ZnSc4MgO8 (R3m); hybrid DFT (HSE06); calculated largest Eg near the Fermi energy: 5.736 eV; calculated electronic gap between occupied and empty levels: 5.736 eV
ordered Cs0.2Rb0.8I (Immm); DSH; calculated largest Eg near the Fermi energy: 6.640 eV; calculated electronic gap between occupied and empty levels: 6.640 eV
RhSbSe4, 2D sheet; DFT (PBEsol); calculated largest Eg near the Fermi energy: 0.658 eV; calculated electronic gap between occupied and empty levels: 0.658 eV
ZnTiO3 (P-1), neutral O vacancy (2-fold site), 30-atom cell; hybrid DFT (HSE06); calculated largest Eg near the Fermi energy: 3.306 eV; calculated electronic gap between occupied and empty levels: 3.306 eV; vs measured: undoped ZnTiO3 (R-3): band gap = 3.06 eV
GeTe, Se substituting for Te in a sheet, 11.1% Se; HISS+SOC; calculated largest Eg near the Fermi energy: 2.298 eV; calculated electronic gap between occupied and empty levels: 2.298 eV
Zn2Cd3SeTe4 (R3m); DFT (LDA); calculated largest Eg near the Fermi energy: 0.357 eV; calculated electronic gap between occupied and empty levels: 0.357 eV
Ga2InTeSe2 (P1), substitutional I impurity at the Se site (site 4 of 4), 1 in 12; DFT (LDA); calculated largest Eg near the Fermi energy: 0.342 eV; calculated electronic gap between occupied and empty levels: 0.000 eV
RbCsTeSe (P3m1), substitutional As impurity at the Te site, 1 in 9; DFT (PBEsol) (remark: doubtful: the moment doesn't fit the electron count, so bands are partly filled on this k-mesh); calculated largest Eg near the Fermi energy: 0.419 eV; calculated electronic gap between occupied and empty levels: 0.000 eV
BaP2O4H4 (Ccce); MS-B86bl; calculated largest Eg near the Fermi energy: 5.745 eV; calculated electronic gap between occupied and empty levels: 5.745 eV
fergusonite YNbO4 (C2/c), V substituting for Nb, 1 in 4; DFT (PBEsol); calculated largest Eg near the Fermi energy: 2.839 eV; calculated electronic gap between occupied and empty levels: 2.839 eV; vs measured: undoped YNbO4 (C2/c): optical gap = 4.3 eV (luminescence excitation spectrum)
ordered ZnS0.5Te0.5 (Cm), substitutional Sb impurity at the Te site (site 2 of 3), 1 in 9; hybrid DFT (HSE06); calculated largest Eg near the Fermi energy: 0.617 eV; calculated electronic gap between occupied and empty levels: 0.000 eV; vs measured: undoped ZnS0.5Te0.5 (alloy): band gap = 2.36 eV
SnPb5S5Se (Pm), neutral vacancy on the Pb sublattice (site 5 of 5), 24-atom cell; hybrid DFT (HSE06); calculated largest Eg near the Fermi energy: 0.609 eV; calculated electronic gap between occupied and empty levels: 0.000 eV
PbFrF3 (R3c), neutral vacancy on the F sublattice, 30-atom cell; SCAN0; calculated largest Eg near the Fermi energy: 2.237 eV; calculated electronic gap between occupied and empty levels: 1.959 eV; net spin magnetic moment per cell: 1 Bohr magnetons; maximum site-projected spin moment: 0.261 Bohr magnetons
ordered Mg0.5Zn0.5O (C222); hybrid DFT (HSE06); calculated largest Eg near the Fermi energy: 3.713 eV; calculated electronic gap between occupied and empty levels: 3.713 eV; vs measured: Mg0.5Zn0.5O (alloy): band gap = 4.5 eV (film)
NbSc2LiO6 (R3), substitutional Mo impurity at the Nb site, 1 in 4; DFT (r2SCAN); calculated largest Eg near the Fermi energy: 2.762 eV; calculated electronic gap between occupied and empty levels: 0.528 eV
Ti2HfBa3O9 (P-3m1); CAM-B3LYP; calculated largest Eg near the Fermi energy: 6.796 eV; calculated electronic gap between occupied and empty levels: 6.796 eV
scheelite SrWO4 (I41/a), Pt substituting for W, 25% Pt; DFT (r2SCAN) (remark: doubtful); calculated largest Eg near the Fermi energy: 1.169 eV
indium niobate (P2/c), substitutional Tl impurity at the In site, 1 in 4; B3LYP; calculated largest Eg near the Fermi energy: 4.432 eV; calculated electronic gap between occupied and empty levels: 4.432 eV
ScInGa2O6 (Cm), neutral O vacancy (next to 1 Ga), 30-atom cell; hybrid DFT (HSE06); calculated largest Eg near the Fermi energy: 1.977 eV; calculated electronic gap between occupied and empty levels: 1.977 eV
CsBr3 (R-3m); r2SCAN+rVV10; calculated largest Eg near the Fermi energy: 2.246 eV; calculated electronic gap between occupied and empty levels: 2.246 eV
BiInNa2I6 (R3), substitutional As impurity at the Bi site, 1 in 4; DFT (LDA); calculated largest Eg near the Fermi energy: 1.264 eV; calculated electronic gap between occupied and empty levels: 1.264 eV
Sn2Ge2STe3 (Pm), neutral S-on-Te antisite (next to 2 Ge and 1 Sn), 32-atom cell; DD-PBE0; calculated largest Eg near the Fermi energy: 0.679 eV; calculated electronic gap between occupied and empty levels: 0.679 eV
GeSb4S7 (P2_1/m), substitutional Pb impurity at the Ge site, 1 in 4; hybrid DFT (HSE06); calculated largest Eg near the Fermi energy: 1.548 eV; calculated electronic gap between occupied and empty levels: 1.548 eV
Y3O4Cl (Cmcm); r2SCAN+rVV10; calculated largest Eg near the Fermi energy: 4.781 eV; calculated electronic gap between occupied and empty levels: 4.781 eV